{"compound": "bare tetragonal SrTiO3(001), SrO-ended", "system": "ordered monolayer of the sulfonic acid C6H6O3S (R-SO3H → RSO3* + H*, R = phenyl, H* on a surface anion), molecular coverage 4.95 nm⁻², 3 per periodic cell", "method": "rev-vdW-DF2", "remark": "not checked against measurements; includes a rearrangement of the surface", "monolayer formation energy per molecule from the uncoated substrate and the vapor (negative values favorable) [eV]": -2.66, "area-normalised energy of reaction between the uncoated substrate and the vapour (negative when exothermic) [eV/nm²]": -13.2}
{"compound": "adsorbate-free Ni(111) surface", "system": "ordered monolayer of the thiol C11H22S (R-SH → RS* + ½ H2, R = undec-10-enyl), molecular coverage 5.5 nm⁻², 2 per periodic cell", "method": "optB88-vdW on rev-vdW-DF2 geometries", "remark": "not checked against measurements", "monolayer formation energy per molecule from the uncoated substrate and the vapor (negative values favorable) [eV]": -2.83}
{"compound": "adsorbate-free Nb(110) surface", "system": "ordered monolayer of the carboxylic acid C11H5F17O2 (R-COOH → RCOO* + ½ H2, R = 1H,1H,2H,2H-perfluorodecyl), molecular coverage 3.26 nm⁻², 1 per periodic cell", "method": "BEEF-vdW on rev-vdW-DF2 geometries", "remark": "not checked against measurements; a carboxylate has bent over, and binds through its carbon too", "monolayer formation energy per molecule from the uncoated substrate and the vapor (negative values favorable) [eV]": -3.70}
{"compound": "bare Mo(110)", "system": "ordered monolayer of the alcohol C8H18O (R-OH → RO* + ½ H2, R = octyl), 3.58 molecules per nm², 1 per cell", "method": "optB88-vdW on rev-vdW-DF2 geometries", "remark": "not checked against measurements", "monolayer formation energy per molecule from the uncoated substrate and the vapor (negative values favorable) [eV]": -2.62}
{"compound": "hexagonal 4H-SiC(0001) with one OH per top-layer Si", "system": "ordered monolayer of the aminosilane C15H36N2Si (O-H* + R-SiMe2(NMe2) → O-SiMe2R* + HNMe2, R = 11-aminoundecyl), molecular coverage 2.44 nm⁻², 1 per periodic cell", "method": "rev-vdW-DF2", "remark": "not checked against measurements; on the hexagonally stacked one of this polytype's two terraces", "monolayer formation energy per molecule from the uncoated substrate and the vapor (negative values favorable) [eV]": -0.88, "area-normalised energy of reaction between the uncoated substrate and the vapour (negative when exothermic) [eV/nm²]": -2.1}
{"compound": "adsorbate-free Re(0001) surface", "system": "ordered monolayer of the amine C8H19N (R-NH2 → RNH2*, R = octyl), molecular coverage 3.81 nm⁻², 1 per periodic cell", "method": "BEEF-vdW on rev-vdW-DF2 geometries", "remark": "not checked against measurements", "monolayer formation energy per molecule from the uncoated substrate and the vapor (negative values favorable) [eV]": -1.16, "surface work function prior to functionalisation [eV]": 5.24}
{"compound": "clean wz-ZnO(10-10) surface", "system": "ordered monolayer of the alcohol C18H38O (R-OH → RO* + H*, R = octadecyl, H* on a surface anion), molecular coverage 3.98 nm⁻², 2 per periodic cell", "method": "rev-vdW-DF2", "remark": "not checked against measurements; protons moved, so the layer isn't quite the equation's product", "monolayer formation energy per molecule from the uncoated substrate and the vapor (negative values favorable) [eV]": -2.82, "area-normalised energy of reaction between the uncoated substrate and the vapour (negative when exothermic) [eV/nm²]": -11.2}
{"compound": "bare RuAl(110)", "system": "ordered monolayer of the carboxylic acid C11H5F17O2 (R-COOH → RCOO* + ½ H2, R = 1H,1H,2H,2H-perfluorodecyl), 3.19 molecules per nm², 2 per cell", "method": "r2SCAN+rVV10 on rev-vdW-DF2 geometries", "remark": "not checked against measurements; r2SCAN+rVV10's magnetism here may be an artefact", "monolayer formation energy per molecule from the uncoated substrate and the vapor (negative values favorable) [eV]": -2.13, "surface work function prior to functionalisation [eV]": 4.82}
{"compound": "uncoated W2N(001) in the tetragonal β-Mo2N structure type", "system": "ordered monolayer of the amine C12H27N (R-NH2 → RNH2*, R = dodecyl), molecular coverage 3.64 nm⁻², 2 per periodic cell", "method": "BEEF-vdW on rev-vdW-DF2 geometries", "remark": "not checked against measurements; the uncoated surface has a lower, rebuilt form", "monolayer formation energy per molecule from the uncoated substrate and the vapor (negative values favorable) [eV]": -1.74}
{"compound": "bare TiC(100)", "system": "ordered monolayer of the carboxylic acid C7H6O2 (R-COOH → RCOO* + ½ H2, R = phenyl), 3.06 molecules per nm², 2 per cell", "method": "BEEF-vdW on rev-vdW-DF2 geometries", "remark": "not checked against measurements", "monolayer formation energy per molecule from the uncoated substrate and the vapor (negative values favorable) [eV]": -0.94, "surface work function prior to functionalisation [eV]": 4.65}
{"compound": "clean rutile TiO2(110)", "system": "ordered monolayer of the phosphonic acid C2H7O3P (R-PO(OH)2 → RPO3H* + H*, R = ethyl, H* on a surface anion), molecular coverage 2.61 nm⁻², 1 per periodic cell", "method": "BEEF-vdW on rev-vdW-DF2 geometries", "remark": "not checked against measurements; sensitive to the slab's thickness", "monolayer formation energy per molecule from the uncoated substrate and the vapor (negative values favorable) [eV]": -1.99}
{"compound": "adsorbate-free AlN(10-10)", "system": "ordered monolayer of the amine C4H11N (R-NH2 → RNH2*, R = butyl), molecular coverage 2.59 nm⁻², 2 per periodic cell", "method": "BEEF-vdW on rev-vdW-DF2 geometries", "remark": "not checked against measurements; protons moved, so the layer isn't quite the equation's product", "monolayer formation energy per molecule from the uncoated substrate and the vapor (negative values favorable) [eV]": -2.54}
{"compound": "bare α-Al2O3(1-102)", "system": "ordered monolayer of the thiol C8H18S (R-SH → RS* + H*, R = octyl, H* on a surface anion), 4.11 molecules per nm², 1 per cell", "method": "r2SCAN+rVV10 on rev-vdW-DF2 geometries", "remark": "not checked against measurements", "monolayer formation energy per molecule from the uncoated substrate and the vapor (negative values favorable) [eV]": -2.20}
{"compound": "bare Ir(111)", "system": "ordered monolayer of the phosphonic acid C8H19O3P (R-PO(OH)2 → RPO3* + H2, R = octyl), 4.49 molecules per nm², 2 per cell", "method": "r2SCAN+rVV10 on rev-vdW-DF2 geometries", "remark": "not checked against measurements; a thicker slab probably binds a little more strongly", "monolayer formation energy per molecule from the uncoated substrate and the vapor (negative values favorable) [eV]": -1.77}
{"compound": "adsorbate-free Rh(111) surface", "system": "ordered monolayer of the phosphonic acid C11H26NO3P (R-PO(OH)2 → RPO3H* + ½ H2, R = 11-aminoundecyl), molecular coverage 3.22 nm⁻², 1 per periodic cell", "method": "BEEF-vdW on rev-vdW-DF2 geometries", "remark": "not checked against measurements", "monolayer formation energy per molecule from the uncoated substrate and the vapor (negative values favorable) [eV]": -1.84, "surface work function prior to functionalisation [eV]": 5.37}
{"compound": "adsorbate-free Ag(111) surface", "system": "ordered monolayer of the carboxylic acid C13H10O2 (R-COOH → RCOO* + ½ H2, R = biphenyl-4-yl), molecular coverage 3.47 nm⁻², 1 per periodic cell", "method": "rev-vdW-DF2", "remark": "not checked against measurements", "monolayer formation energy per molecule from the uncoated substrate and the vapor (negative values favorable) [eV]": -0.83, "area-normalised energy of reaction between the uncoated substrate and the vapour (negative when exothermic) [eV/nm²]": -2.9, "surface work function prior to functionalisation [eV]": 4.76}
{"compound": "hydroxylated rutile SnO2(110), with 4.7 terminal OH and 4.7 bridging OH per nm²", "system": "ordered monolayer of the aminosilane C12H29NSi (O-H* + R-SiMe2(NMe2) → O-SiMe2R* + HNMe2, R = octyl), 2.33 molecules per nm², 1 per cell", "method": "r2SCAN+rVV10 on rev-vdW-DF2 geometries", "remark": "not checked against measurements; sensitive to the slab's thickness", "monolayer formation energy per molecule from the uncoated substrate and the vapor (negative values favorable) [eV]": -1.21}
{"compound": "adsorbate-free Ta(110) surface", "system": "ordered monolayer of the thiol C12H10S (R-SH → RS* + ½ H2, R = biphenyl-4-yl), molecular coverage 4.35 nm⁻², 2 per periodic cell", "method": "rev-vdW-DF2", "remark": "not checked against measurements", "monolayer formation energy per molecule from the uncoated substrate and the vapor (negative values favorable) [eV]": -3.38, "area-normalised energy of reaction between the uncoated substrate and the vapour (negative when exothermic) [eV/nm²]": -14.7, "surface work function prior to functionalisation [eV]": 4.98}
{"compound": "bare GaN(10-10)", "system": "ordered monolayer of the sulfonic acid C6H6O3S (R-SO3H → RSO3* + H*, R = phenyl, H* on a surface anion), 2.43 molecules per nm², 2 per cell", "method": "BEEF-vdW on rev-vdW-DF2 geometries", "remark": "not checked against measurements", "monolayer formation energy per molecule from the uncoated substrate and the vapor (negative values favorable) [eV]": -3.68}
{"compound": "unmodified ZrO2(001) in the monoclinic phase", "system": "ordered monolayer of the sulfonic acid C10H5F17O3S (R-SO3H → RSO3* + H*, R = 1H,1H,2H,2H-perfluorodecyl, H* on a surface anion), molecular coverage 3.73 nm⁻², 1 per periodic cell", "method": "r2SCAN+rVV10 on rev-vdW-DF2 geometries", "remark": "not checked against measurements; the surface may rebuild to a lower form", "monolayer formation energy per molecule from the uncoated substrate and the vapor (negative values favorable) [eV]": -3.90}
{"compound": "uncoated hexagonal La2O3 (0001)", "system": "ordered monolayer of the sulfonic acid C10H5F17O3S (R-SO3H → RSO3* + H*, R = 1H,1H,2H,2H-perfluorodecyl, H* on a surface anion), molecular coverage 2.99 nm⁻², 2 per periodic cell", "method": "BEEF-vdW on rev-vdW-DF2 geometries", "remark": "not checked against measurements; includes a rearrangement of the surface", "monolayer formation energy per molecule from the uncoated substrate and the vapor (negative values favorable) [eV]": -3.11}
{"compound": "bare Cu(110)", "system": "ordered monolayer of the amine C6H7N (R-NH2 → RNH2*, R = phenyl), 3.19 molecules per nm², 2 per cell", "method": "rev-vdW-DF2", "remark": "not checked against measurements; a thicker slab binds a little more weakly", "monolayer formation energy per molecule from the uncoated substrate and the vapor (negative values favorable) [eV]": -1.06, "area-normalised energy of reaction between the uncoated substrate and the vapour (negative when exothermic) [eV/nm²]": -3.4}
{"compound": "adsorbate-free NiAl(110)", "system": "ordered monolayer of the phosphonic acid C12H27O3P (R-PO(OH)2 → RPO3* + H2, R = dodecyl), molecular coverage 3.46 nm⁻², 2 per periodic cell", "method": "optB88-vdW on rev-vdW-DF2 geometries", "remark": "not checked against measurements; the molecules pull a cation off the surface, and may etch it", "monolayer formation energy per molecule from the uncoated substrate and the vapor (negative values favorable) [eV]": -4.47}
{"compound": "adsorbate-free Al(111) surface", "system": "ordered monolayer of the thiol C10H5F17S (R-SH → RS* + ½ H2, R = 1H,1H,2H,2H-perfluorodecyl), molecular coverage 2.42 nm⁻², 1 per periodic cell", "method": "r2SCAN+rVV10 on rev-vdW-DF2 geometries", "remark": "not checked against measurements; a thicker slab binds a little more weakly", "monolayer formation energy per molecule from the uncoated substrate and the vapor (negative values favorable) [eV]": -1.96}